Computed values

Q: What does BEEF-vdW on rescaled rev-vdW-DF2 geometries give for F diffusion into the Cu(100) surface (the most weakly bound atom of an adsorbed layer of 5.1 F atoms/nm² (3 per cell), with the others left on the surface, from its most stable site on the surface to that 2.15 to 4.3 Å deep) (remark: not checked against measurements; a lower route may have been missed; the saddle leads to a state with another adatom moved)?
A: The overall energy barrier without zero-point correction is 2.84 eV.

Task: estimate the r2SCAN+rVV10 result for the etch step (*O)3Si(NH2) + HF(g) + H2O(g) → (*O)2SiF(NH2) + *OH + H2O(g) (HF breaking the Si-O back bond, with H2O as the proton's relay) on α-cristobalite SiO₂(101) with 4.9 NH₂ per 100 Å² (simulation box with 1.63 nm² in-plane area) (remark: this method missed its lab check on barriers; a better way to the gas may need less; a lower path may exist; the surface is metastable, as it has a lower form).
Answer: overall activation barrier including desorption (largest uphill energy difference from any state to a later one) 1.77 eV

Task: estimate the rev-vdW-DF2//r2SCAN+rVV10 result for the reaction F* + SiMe3* → SiMe3F (ligand's removal by a reducing agent's fragment; following SiMe3F → SiMe3* + F*; the grafted Si is bonded to one Ir of the surface) on Ir(111) surface, no adsorbates or surface termination groups (slab model with a 1.02 nm² lateral cell) (remark: not checked against measurements; a higher saddle may lie on the way; other bonds change too).
Answer: overall barrier height, largest energy difference between any state and a later, higher one, counting desorption 0.55 eV

Q: What does HSE06-D3(BJ)//r2SCAN+rVV10 give for the ligand transfer F* + AlCl2(CH3) → Cl* + AlFCl(CH3), which hands Cl to a top Al atom (originally bonded to 3 O and 3 F) on fluorinated α-Al₂O₃(0001) with 15.3 F/nm² (periodic surface cell, 1.37 nm² in area) (remark: r2SCAN+rVV10 missed its lab check on barriers; a surface atom is also pulled from its site; the product has a lower form)?
A: The maximum energy climb along the path through desorption, from any state to a later one is 3.04 eV.

Q: What does rev-vdW-DF2//r2SCAN+rVV10 give for the etch step (*Ge)GeF3 + F(g) → *Ge• + GeF4(g) (F• breaking the last Ge-Ge back bond; once the site has reacted with 2 HF) on Ge(110) covered by 1 ML H (one per top Ge atom) (periodic surface cell, 1.36 nm² in area) (remark: r2SCAN+rVV10 missed its lab check on barriers; no saddle was found; semilocal DFT tends to lower or remove radicals' barriers)?
A: The maximum energy climb along the path through desorption, from any state to a later one is 0.23 eV.

Task: estimate the HSE06-D3(BJ)//r2SCAN+rVV10 result for the reaction O-H* + O-Hf(OtBu)3* → (O)2Hf(OtBu)2* + tBuOH (later ligand exchange; following O-H* + Hf(OtBu)4 → O-Hf(OtBu)3* + tBuOH; the grafted Hf is bonded to two O of the surface) on hydroxylated monoclinic HfO2(-111), with 2.3 terminal OH and 2.3 bridging OH per nm² (1.31 nm² cell) (remark: r2SCAN+rVV10 missed its lab check on barriers; a higher saddle may lie on the way; a lower path may exist; may be largely strain; other bonds change too; the saddle may be that of another motion).
Answer: overall barrier height, largest energy difference between any state and a later, higher one, counting desorption 2.19 eV

Task: estimate the rev-vdW-DF2 result for inward hopping of C at the Al termination of Al₃Ta(110) (1.4 C nm⁻², initial state: lowest-energy site ≤ 2.15 Å deep, final state: lowest-energy site 2.15–5 Å deep) (remark: not checked against measurements; a whole plane shifted sideways, so it may depend on the slab's size; a lower route may have been missed).
Answer: overall energy barrier without zero-point correction 2.49 eV, barrier zero-point correction ΔZPE -0.03 eV and attempt frequency at 300 °C 9.6e+12 s⁻¹

Q: What does r2SCAN+rVV10 give for the ligand transfer F* + BCl3 → Cl* + BFCl2, which hands Cl to the added Zn atom (originally bonded to 5 F) on (110) surface of ZnF₂ with one extra ZnF₂ unit (periodic surface cell, 1.65 nm² in area) (remark: this method missed its lab check on barriers; the product has a lower form)?
A: The maximum energy climb along the path through desorption, from any state to a later one is 0.98 eV.

Task: estimate the rev-vdW-DF2 result for out-diffusion of hydrogen at the (100) face of molybdenum (most weakly bound atom of a 10.1 atoms/nm² H adlayer (8 per cell), the rest remaining adsorbed, from its most stable site at a depth of 2.15–4.3 Å to its most stable subsurface site within 2.15 Å of the surface) (remark: not checked against measurements).
Answer: overall energy barrier without zero-point correction 0.22 eV, barrier zero-point correction ΔZPE -0.04 eV and attempt frequency at 300 °C 1.1e+13 s⁻¹

Task: estimate the r2SCAN+rVV10 result for the ligand transfer F* + GeCl4 → Cl* + GeFCl3, which hands Cl to a top In atom (originally bonded to 6 F) on InF₃ (01-12) (periodic surface cell, 1.17 nm² in area) (remark: this method missed its lab check on barriers; a more strongly bound state lies off this path).
Answer: maximum energy climb along the path through desorption, from any state to a later one 0.36 eV

Task: estimate the BEEF-vdW on rescaled rev-vdW-DF2 geometries result for inward hopping of F at the Al termination of RuAl(100) (F_ads → F_sub for the weakest-bound of 7 adatoms per cell (9.8 atoms nm⁻²), minimum-energy sites, subsurface site taken within the first 2.15 Å, coadsorbates staying on the surface) (remark: not checked against measurements; the saddle leads to a state with another adatom moved).
Answer: overall energy barrier without zero-point correction 2.48 eV

Task: estimate the ωB97M-V//r2SCAN+rVV10 result for the etch step (*Cl)2(*O)TiCl2 → the surface without it + TiCl4(g) (TiCl4 leaving; once the site has reacted with 4 HCl) on bare TiO₂ anatase (001) (periodic surface cell, 1.28 nm² in area) (remark: not checked against measurements; it's only for a move to another site; other bonds change too; the saddle may be that of another motion; the surface is metastable, as it has a lower form).
Answer: maximum energy climb along the path through desorption, from any state to a later one 2.13 eV

Task: estimate the rev-vdW-DF2 result for N migration toward the Co/Si-terminated (100) face of CoSi from just beneath it (4 N adatoms per cell (5.1 nm⁻²), the most weakly bound one resurfacing from its preferred site at most 2.15 Å deep to its preferred surface site while the rest remain adsorbed) (remark: not checked against measurements; magnetic, but relaxed without spin; the saddle leads to a state with a displaced host atom).
Answer: overall energy barrier without zero-point correction 0.42 eV, barrier zero-point correction ΔZPE -0.04 eV and attempt frequency at 300 °C 1.2e+13 s⁻¹

Task: estimate the ωB97M-V//r2SCAN+rVV10 result for the ligand transfer F* + AlH(CH3)2 → H* + AlF(CH3)2, which hands H to a top Al atom (originally bonded to 5 F) on amorphous-phase AlF₃ (periodic surface cell, 1.39 nm² in area) (remark: r2SCAN+rVV10 missed its lab check on barriers; a higher saddle may lie on the way; a more strongly bound state lies off this path; one site of one small amorphous model; the barrier may be largely the molecule's release from another site).
Answer: maximum energy climb along the path through desorption, from any state to a later one 1.72 eV

Q: What does RPBE on rescaled rev-vdW-DF2 geometries give for O diffusion into the Ru(10-11) surface (weakest-bound of 10 O adatoms per supercell (15.1 atoms/nm²), from its preferred subsurface site in the top 2.15 Å to its preferred site 2.15 to 4.3 Å below the surface, others still adsorbed) (remark: not checked against measurements)?
A: The overall energy barrier without zero-point correction is 2.14 eV.

Task: estimate the BEEF-vdW on rescaled rev-vdW-DF2 geometries result for inward hopping of N at the Si termination of NbSi₂(10-12) (weakest-bound of 10 N adatoms per supercell (9.8 atoms/nm²), from its preferred subsurface site in the top 2.15 Å to its preferred site 2.15 to 4.3 Å below the surface, others still adsorbed) (remark: not checked against measurements; the layer reconstructs the surface, and other reconstructions may be lower).
Answer: overall energy barrier without zero-point correction 1.85 eV

Q: What does rev-vdW-DF2//r2SCAN+rVV10 give for the reaction N-H* + Ni(acac)2 → N-Ni(acac)* + Hacac (first ligand exchange) on β-Si₃N₄(0001) bearing 6.0 NH₂ groups and 6.0 NH groups per nm² (slab model with a 1.50 nm² lateral cell) (remark: r2SCAN+rVV10 missed its lab check on barriers; a spin crossing wasn't calculated; the path ends above the lowest product, and the step's own rise may be far lower)?
A: The overall barrier height, largest energy difference between any state and a later, higher one, counting desorption is 1.82 eV.

Q: What does RPBE//r2SCAN+rVV10 give for the ligand transfer F* + SiBr4 → Br* + SiFBr3, which hands Br to a top Al atom (originally bonded to 4 F and 2 O) on amorphous-phase AlOF (periodic surface cell, 1.39 nm² in area) (remark: r2SCAN+rVV10 missed its lab check on barriers; a lower path may exist; includes a rearrangement after desorption; one site of one small amorphous model; the barrier may be largely the molecule's release from another site; the starting site has a lower form)?
A: The maximum energy climb along the path through desorption, from any state to a later one is 2.16 eV.

Task: estimate the rev-vdW-DF2 result for inward diffusion of N at the stepped Rh(211) surface (the most weakly bound atom of an adsorbed layer of 9.9 N atoms/nm² (7 per cell), with the others left on the surface, from its most stable site up to 2.15 Å deep to that 2.15 to 4.3 Å deep) (remark: not checked against measurements; a whole plane shifted sideways, so it may depend on the slab's size).
Answer: overall energy barrier without zero-point correction 1.50 eV, barrier zero-point correction ΔZPE -0.02 eV and attempt frequency at 300 °C 7.4e+12 s⁻¹

Task: estimate the r2SCAN+rVV10 on rescaled rev-vdW-DF2 geometries result for out-diffusion of boron at the (100) face of tungsten (1.2 B atoms/nm², from the lowest-energy site at a depth of 2.15–4.3 Å to the lowest-energy site within 2.15 Å below the surface) (remark: not checked against measurements; a lower route may have been missed).
Answer: overall energy barrier without zero-point correction 1.97 eV

Task: estimate the RPBE on rescaled rev-vdW-DF2 geometries result for inward hopping of O at the Sc termination of ScSi(010) (axes c < a < b, the most weakly bound atom of an adsorbed layer of 5.2 O atoms/nm² (3 per cell), with the others left on the surface, from its most stable site up to 2.15 Å deep to that 2.15 to 4.3 Å deep) (remark: not checked against measurements; the saddle leads to a state with a displaced host atom).
Answer: overall energy barrier without zero-point correction 0.80 eV

Q: What does RPBE on rescaled rev-vdW-DF2 geometries give for inward F diffusion at the ε-TaN(10-11) surface with N termination (F_ads → F_sub for the weakest-bound of 4 adatoms per cell (4.8 atoms nm⁻²), minimum-energy sites, subsurface site taken within the first 2.15 Å, coadsorbates staying on the surface) (remark: not checked against measurements; the saddle leads to a state with a displaced host atom)?
A: The overall energy barrier without zero-point correction is 4.27 eV.

Task: estimate the HSE06-D3(BJ)//r2SCAN+rVV10 result for the etch step (*F)(*P)(*PF)2InF2 → the surface without it + InF3(g) (InF3 leaving; once the site has reacted with 3 F2) on bare InP(110) surface (periodic surface cell, 1.47 nm² in area) (remark: not checked against measurements; a lower path may exist; it's only for a move to another site; other bonds change too; the saddle may be that of another motion).
Answer: maximum energy climb along the path through desorption, from any state to a later one 2.60 eV